crystal	space group	case	theory	remark	equilibrium activation energy for diffusion by the C vacancy mechanism, relative to its most stable site (Hf-rich limit) [eV]	equilibrium E_a for C-vacancy-assisted diffusion from the ground-state site, C-rich [eV]
HfC	Fm-3m	dissolved Pd, rich limits set by the pure elements or spontaneous vacancies, ignoring other compounds	PBEsol on r²SCAN geometries	the same calculation in r2SCAN missed its lab check	3.30	5.15